Computed values

TaSi₃C₄ [P3m1]
functional: DFT (PBE)
density of electronic states g(E) within roughly 0.4 eV on either side of the Fermi level: 0.283 states/eV per atom

Ta₂VC₃ [P3̄m1], neutral vanadium-on-tantalum antisite, 24-atom cell
functional: LAK
density of electronic states g(E) within roughly 0.4 eV on either side of the Fermi level: 0.382 states/eV per atom

NbW₃SSe₇ [P3m1], neutral selenium-site vacancy (site 6 of 7), 36-atom cell
functional: GFN1-xTB (tight binding)
density of electronic states g(E) within roughly 0.4 eV on either side of the Fermi level: 0.307 states/eV per atom

HfZrNbTe₆, two-dimensional (2D) nanosheet
functional: DFT (PBEsol)
remark: doubtful
density of electronic states g(E) within roughly 0.4 eV on either side of the Fermi level: 0.472 states/eV per atom

Mg2In [P-62m]
functional: DFT (PBEsol)
density of electronic states g(E) within roughly 0.4 eV on either side of the Fermi level: 0.382 states/eV per atom

ordered PtGe₀.₁₂₅Si₀.₈₇₅ [Pm]
functional: r2SCAN meta-GGA
density of electronic states g(E) within roughly 0.4 eV on either side of the Fermi level: 0.236 states/eV per atom

WN (tungsten mononitride) [P6₃/mmc]
functional: r2SCAN meta-GGA
density of electronic states g(E) within roughly 0.4 eV on either side of the Fermi level: 0.319 states/eV per atom

PtSeTe [P3m1], neutral platinum-site vacancy, 27-atom cell
functional: DFT (PBEsol)
density of electronic states g(E) within roughly 0.4 eV on either side of the Fermi level: 0.386 states/eV per atom

Sr₂Cu₆P₅ [I4/mmm]
functional: DFT-LDA
density of electronic states g(E) within roughly 0.4 eV on either side of the Fermi level: 0.219 states/eV per atom

MnCo₇ [R3̄m]
functional: r2SCAN meta-GGA
density of electronic states g(E) within roughly 0.4 eV on either side of the Fermi level: 0.817 states/eV per atom
spin polarization around the Fermi energy: -63.46 %
max. atomic spin moment m_s: 3.167 Bohr magnetons

TaWSi₄ [C2/m]
functional: SCAN
density of electronic states g(E) within roughly 0.4 eV on either side of the Fermi level: 0.232 states/eV per atom

RhPtAl₂ [P4/mmm], neutral rhodium-on-platinum antisite, under -2.25% of biaxial strain in the (001) plane, 32-atom cell
functional: DFT (PBE)
density of electronic states g(E) within roughly 0.4 eV on either side of the Fermi level: 0.495 states/eV per atom

β-LiAg [Pm3̄m]
functional: PW91
density of electronic states g(E) within roughly 0.4 eV on either side of the Fermi level: 0.269 states/eV per atom

hexagonal hafnium diboride, under +1.6% of biaxial strain in the (0001) plane
functional: DFT (PBE)
density of electronic states g(E) within roughly 0.4 eV on either side of the Fermi level: 0.089 states/eV per atom

Zr₆CN₅ [Cmmm]
functional: WC
density of electronic states g(E) within roughly 0.4 eV on either side of the Fermi level: 0.288 states/eV per atom

ZrTi₅N₆ [C2/m]
functional: WC
density of electronic states g(E) within roughly 0.4 eV on either side of the Fermi level: 0.398 states/eV per atom